Computed values

## gas-phase dissociative ionization e⁻ + Ta(NtBu)H → Ta(NtBu) + H⁺ + 2 e⁻
r2SCAN-D4//ωB97X-D3(BJ) results
remark: not checked against measurements; a ground state's spin is unsure; lacks the spin-orbit correction
thermochemical threshold energy at 0 K: 16.57 eV

## Cu in Fm3̄m, #225, Cu-site Hf at the energy barrier top for 1/2[11̄0] shear on (110)
r2SCAN meta-GGA results
Bader charge of Hf (on the site nearest the fault plane): 1.62 e
distance from Hf to its nearest atom (on the site nearest the fault plane): 2.484 Å
Bader charge of Hf (far from the fault): 1.55 e
distance from Hf to its nearest atom (far from the fault): 2.609 Å
relaxation volume (far from the fault): 10.6 Å³

## the gas-phase ligand exchange Rh(C2H4)2Cp + Al(CH3)3 → Rh(C2H4)2(CH3) + Al(CH3)2Cp
transition-state theory with Eckart tunneling on ωB97M-V//ωB97X-D3(BJ) results
remark: not checked against measurements
log10 of the rate constant in cm³ molecule⁻¹ s⁻¹ (100 °C, high-pressure limit): -28.7
log10 of the rate constant in cm³ molecule⁻¹ s⁻¹ (200 °C, high-pressure limit): -26.1
log10 of the rate constant in cm³ molecule⁻¹ s⁻¹ (300 °C, high-pressure limit): -24.3
log10 of the rate constant in cm³ molecule⁻¹ s⁻¹ (400 °C, high-pressure limit): -23.1

## reaction Ru(cyclo[CH2CHCHCHCHCH])(cymene)* → Ru(cymene)* + cyclo[CH2CHCHCHCHCH]* on Ru(10-11), cymene: p-cymene
rev-vdW-DF2 results
remark: this method missed its lab check; the barrier may be too low, as DFT didn't follow the whole path; the barrier may be far too high, as the path may not begin at the reactant's lowest pose
activation barrier from the adsorbed reactant: 0.89 eV

## cyclo[C(CCH₂)CHCHCHCH]* on Ru/Si-terminated CsCl-type RuSi(110)
r2SCAN+rVV10//rev-vdW-DF2 results
remark: the same calculation in rev-vdW-DF2 missed its lab check
adsorption energy (negative if bound): -2.88 eV
formation energy (against CH4(g) and H2(g)): 8.53 eV

## Si in Fd3̄m, #227, ordered alloy with germanium at a site fraction x = 1/32 on the silicon sublattice, cell formula Si₃₁Ge, SG I4̄3m, charge 0, shear plane (111), shear direction [112̄], other σ_ij = 0
RPBE results
true shear stress (at 21% shear strain): 7.17 GPa
true shear stress (at 24.5% shear strain): 7.46 GPa
true shear stress (at 28% shear strain): 7.62 GPa
true shear stress (at 31.5% shear strain): 7.70 GPa
true shear stress (at 35% shear strain): 7.52 GPa

## [VOF₃(HF)(H₂O)] species in an aqueous medium, distorted octahedral, S = 0
ωB97M-V/SMD//B3LYP-D4 with no outer waters results
intrinsic atomic orbital charge on V: 1.62 e
mean intrinsic atomic orbital charge per F ligand: -0.49 e
intrinsic atomic orbital charge on the HF ligand: 0.03 e
intrinsic atomic orbital charge on the water ligand: 0.20 e
intrinsic atomic orbital charge on the oxo ligand: -0.37 e
intrinsic atomic orbital charge on the most positive H: 0.513 e

## the reaction AlBr2I* → AlBrI* + Br* on Al-terminated Al3Ti(110)
rev-vdW-DF2 results
Al-Br distance in the transition state (breaking bond): 3.06 Å
magnitude of the transition state's imaginary frequency (rigid slab): 45 cm-1
net Bader charge on the adsorbate in the transition state: -1.37 e
zero-point correction to the forward barrier: -0.01 eV

## amorphous In-Ga-Zn oxide (In:Ga:Zn = 1:3:2), O atom (bonded to 1 In and 2 Ga; 2.53 Å from the defect) at interstitial H (charge +1; as a hydroxyl; nearest metals Zn at 2.4 Å, Ga at 2.4 Å, In at 2.7 Å, Zn at 3.1 Å and In at 3.1 Å)
HSE06 on r2SCAN geometries results
remark: such values missed their lab check; a learned potential made the glass
quadrupole coupling C_Q of ¹⁷O: 4.77 MHz

## CdI2-type HfS₂, P atom occupying a Hf lattice site
r2SCAN+rVV10 results
remark: this charge state isn't settled
Bader charge of the P atom (defect charge +1): 1.14 e
Bader charge of the P atom (defect charge -1): 0.85 e

## polar orthorhombic HfO₂ (space group Pca2_1) with 3.12% of the cations replaced by In and 3.12% by Nb, zero stress, one Hf₃₀InNbO₆₄ SQS supercell, coherent switching, oxygen moving across the cation planes, Pbcm pathway
r2SCAN+rVV10 results
remark: not checked against measurements
switching barrier: 163.6 meV per formula unit
energy of the reversed state relative to the start, with the dopants left in place: 0.0 meV per formula unit
spontaneous polarization (half the charge switched along c): 68.2 μC/cm²

## clean W(110), bis(cyclopentadienyl)dimethylhafnium adsorbed on a full inhibitor layer of acetic acid (bound by AcOH → C2H3O2* + ½ H2; 7.4 per nm²), less one molecule per cell,, in-plane cell area 1.48 nm², pressure of the gas 10 Pa
transition-state theory on rev-vdW-DF2//r2SCAN+rVV10 results
remark: not checked against measurements; with estimated vibrations
log10 of the equilibrium fractional coverage by the intact molecule, ignoring reactions (250 °C): -10.9

## amorphous InGaZnO_x (In/Ga/Zn molar ratio 1/1/4), Zn atom (bonded to 4 O; 3.60 Å from the defect) at interstitial H (charge -1; as H on metal; nearest metals Zn at 1.7 Å, Zn at 1.8 Å, Zn at 2.4 Å, Zn at 2.6 Å and Zn at 2.6 Å)
HSE06 on r2SCAN geometries results
remark: such values missed their lab check; a learned potential made the glass; usually not the lowest form at this charge
quadrupole coupling C_Q of ⁶⁷Zn: 12.1 MHz

## FE Hf₀.₅Zr₀.₅O₂ (orthorhombic, Pca21, (001) orientation) contacted on both sides by NbN(001) electrodes shorted together, ordered alloy, 8 cation layers thick, NbN (NaCl structure) strained to the film's in-plane lattice, single-domain state, abrupt interfaces, polarization zero at cubic fluorite
TASK on r2SCAN+rVV10 geometries results
remark: the same calculation in HSE06 missed its lab check; the electrode is strained by up to 6.6%; the film became distorted at an interface
electron barrier (interface that the polarization points away from): 2.51 eV
electron barrier (interface that the polarization points toward): 1.62 eV
hole barrier (interface that the polarization points away from): 2.83 eV
hole barrier (interface that the polarization points toward): 3.72 eV

## the reaction AlCl* → Al* + Cl* on Al-terminated Al3Ta(110)
RPBE//rev-vdW-DF2 results
remark: the saddle is mainly another motion than the bond's breaking
activation barrier from the adsorbed reactant: 0.11 eV
energy of the transition state relative to the gas-phase reactant: -1.05 eV

## (0001) slab in vacuum with 6 cation layers cleaved from bulk wurtzite ZnO (space group P6_3mc), 2×2 supercell, 2 Cl⁻ adsorbed on the positive surface and as many H⁺ on the negative surface per 36 Å² cell
r2SCAN+rVV10 results
remark: not checked against measurements
effective coordination number in cation layer 1 (counted from the polarization's positive face): 4.4
effective coordination number in cation layer 2 (counted from the polarization's positive face): 4.0
effective coordination number in cation layer 3 (counted from the polarization's positive face): 4.0
effective coordination number in cation layer 4 (counted from the polarization's positive face): 4.0
effective coordination number in cation layer 5 (counted from the polarization's positive face): 4.0
effective coordination number in cation layer 6 (counted from the polarization's positive face): 3.8

## protolysis reaction RhCl(CO)₂(g) + CH₃CH(CH₃)OH(g) → Rh(CH₃CH(CH₃)O)(CO)₂(g) + HCl(g)
PBE0-D3(BJ)//ωB97X-D3(BJ) results
remark: the same calculation in ωB97M-V missed its lab check on activation energies; the saddle lies below the separated products
activation enthalpy at 298 K (from separated reactants, singlet path): 20.4 kJ/mol

## gas-phase reaction Sc(OtBu)3 → Sc(OH)(OtBu)2 + Me2C=CH2
PBE0-D3(BJ) results
remark: not checked against measurements
reaction enthalpy at 298 K: 74.1 kJ/mol
reaction entropy at 298 K and 1 bar: 174 J/(mol K)

## precursor complex in the gas-phase ligand metathesis of HfCl₄ with SiH(CH₃)₃ giving HfHCl₃ and SiCl(CH₃)₃, S = 0
PBE0-D3(BJ)//ωB97X-D3(BJ) results
remark: not checked against measurements
enthalpy at 298 K relative to the separated reactants: -33.6 kJ/mol

## the gas-phase dissociative ionization e⁻ + LaI2 → LaI + I⁺ + 2 e⁻
r2SCAN-D4//ωB97X-D3(BJ) results
remark: not checked against measurements; includes a large, rough spin-orbit shift; a ground state's spin is unsure
thermochemical threshold energy at 0 K: 14.17 eV

## the gas-phase reaction Mg(SiMe3)2 → Mg(SiMe3) + SiMe3
r2SCAN-D4//PBE0-D3(BJ) results
remark: not checked against measurements
bond dissociation enthalpy at 298 K: 198.3 kJ/mol

## elementary step Ru(C₂H₅)F₄(ads) + H(ads) → RuF₄(ads) + C₂H₆(ads) on the Al-terminated (100) surface of RuAl
harmonic transition-state theory on rev-vdW-DF2 results
remark: this method missed its lab check on barriers; the saddle is only one stage's, and another may be higher; a much lower path may exist; DFT didn't follow the whole path
log10 of the forward rate constant in s⁻¹ (200 °C, per site at unit coverages): -1.3
log10 of the forward rate constant in s⁻¹ (300 °C, per site at unit coverages): 1.2
log10 of the forward rate constant in s⁻¹ (400 °C, per site at unit coverages): 2.9
log10 of the backward rate constant in s⁻¹ (300 °C, per site at unit coverages): -2.2

## single Cu atom on freestanding 1H-MoS₂ monolayer with an S divacancy formed by removing the top and bottom S atoms of one column
RPBE on r2SCAN+rVV10 geometries results
remark: the same calculation in r2SCAN+rVV10 missed its lab check
binding energy (at its deepest site, against the free atom, positive if bound): 2.08 eV
energy relative to the free atom (at the transition state for passing through): 1.33 eV
energy relative to an adatom on the pristine sheet (at its deepest site): -1.31 eV
energy relative to an adatom on the pristine sheet (at the transition state for passing through): 2.10 eV

## gas-phase reaction MgCp(SiMe3) → MgCp + SiMe3
PBE0-D3(BJ) results
Mg-Si distance to the leaving ligand in the reactant: 2.581 Å
total Wiberg-Mayer bond order to the leaving ligand: 0.73
relaxed force constant of the bond that breaks: 95 N/m
Bader charge on the leaving ligand in the reactant: -0.64 e
electronic dissociation energy to unrelaxed fragments: 239 kJ/mol

## CsCl-type LuMg, r2SCAN lattice parameters and atomic positions
r2SCAN meta-GGA results
ballistic conductance per area (across the (001) plane): 0.656 ×10¹⁵ S/m²
ballistic conductance per area (across the (110) plane): 0.707 ×10¹⁵ S/m²
ballistic conductance per area (across the (111) plane): 0.685 ×10¹⁵ S/m²

## gas-phase dissociative ionization e⁻ + 4-NCC6H4NH2 → C7H5N2⁺ (SMILES N#Cc1ccc([NH])cc1) + H + 2 e⁻, parent molecule: 4-aminobenzonitrile
B2GP-PLYP-D3(BJ)//ωB97X-D3(BJ) results
remark: this method's mean absolute error is over its lab check's limit
thermochemical threshold energy at 0 K: 12.42 eV

## diamond (C), substitutional N
r2SCAN meta-GGA results
unpaired electrons (charge +1): 0.0
unpaired electrons (charge 0): 1
unpaired electrons (charge -1): 0.0
local moment on the N atom (charge 0, in its PAW sphere): 0.17 μB

## clean Ge(001) 2×1, reaction Si2H6(g) → SiH3* + SiH3* (dissociative adsorption; the two halves go to the two atoms of one dimer) at whichever two nearby dimer atoms give the lowest path (bare Ge and bare Ge), 2.56 nm² surface cell
transition-state theory on r2SCAN+rVV10 results
remark: this method missed its lab check on barriers; a lower path may exist
log10 of the rate of crossing the barrier in s⁻¹ (from the gas at 1 Torr, per free site, 300 °C): -1.5
log10 of the rate of crossing the barrier in s⁻¹ (from the gas at 1 Torr, per free site, 400 °C): -1.0
log10 of the rate of crossing the barrier in s⁻¹ (from the gas at 1 Torr, per free site, 500 °C): -0.6
log10 of the rate constant of crossing the barrier in s⁻¹ (from the adsorbed state, 300 °C): 5.0
log10 of the rate constant of crossing the barrier in s⁻¹ (from the adsorbed state, 400 °C): 6.1
log10 of the rate constant of crossing the barrier in s⁻¹ (from the adsorbed state, 500 °C): 7.0

## wurtzite-structure GaN containing 8.33 at.% calcium and 4.17 at.% tantalum relative to total cations, cell and ions relaxed to zero stress, single Ga₄₂Ca₄Ta₂N₄₈ SQS cell
r2SCAN meta-GGA results
remark: the same calculation in r2SCAN+rVV10 missed its lab check
optical permittivity perpendicular to c: 5.58
optical permittivity along c: 5.74

## amorphous Ga-Zn oxide (Ga:Zn = 1:1), O atom (bonded to 2 Ga and 1 Zn; 3.25 Å from the defect) at interstitial H (charge -1; as a hydroxyl; nearest metals Zn at 2.3 Å, Ga at 2.3 Å, Ga at 2.5 Å, Ga at 3.2 Å and Zn at 3.3 Å)
LAK on r2SCAN geometries results
remark: such values missed their lab check; a learned potential made the glass; it may ionize in a larger cell; metals trap two of the electrons, and in HSE06 such forms are almost never as stable as charge +1; includes a lasting rearrangement of the glass
quadrupole coupling C_Q of ¹⁷O: 4.27 MHz

## reaction Mo((CH3)3CN)2Cl2(g) + 3 H2(g) → Mo(s) + 2 CH3CN(g) + 4 CH4(g) + 2 HCl(g)
ωB97M(2) with measured sublimation enthalpies results
remark: the same calculation in ωB97M-V missed its lab check
reaction enthalpy at 298 K: 0.46 eV

## amorphous InGaZnO₄ (a-InGaZnO₄), In atom (bonded to 5 O; to 6 O without the defect; 2.65 Å from the defect) at an O vacancy holding one H (charge -1; as H on metal; the missing O was bonded to 1 In, 1 Ga and 2 Zn; nearest metals Zn at 1.9 Å, Zn at 2.1 Å, In at 2.7 Å, Ga at 2.7 Å and Zn at 3.1 Å)
r2SCAN meta-GGA results
remark: such values missed their lab check, which had only other elements; a learned potential made the glass; metals trap two of the electrons, and in HSE06 such forms are almost never as stable as charge +1
quadrupole coupling C_Q of ¹¹⁵In: -196 MHz
field-gradient asymmetry η: 0.36